DFT results

When Ga$_{2}$SeS (space group Cm) (-3% uniaxial strain along [100]) is calculated with HSE06+D3, the unit cell dimension a is 9.642 Å, the cell length b is 3.700 Å, the length of lattice vector c is 5.823 Å, the mass per unit volume is 4.142 g/cc, the average nearest-neighbor distance is 2.376 Å and the shortest S–neighbor distance in the first coordination shell is 2.347 Å.

We ran r2SCAN on TlSbF$_{6}$ (thallium(I) hexafluoroantimonate) (space group R$\bar{3}$) (on the lattice of TlUF6) and found that its reciprocal of the direction-averaged inverse hole effective mass is 3.366 m0.